Calculated properties

DFT-PBEsol gives a free-standing 2D crystal of boron nitride (BN) a mean 2D Young's modulus of 276.7 N/m.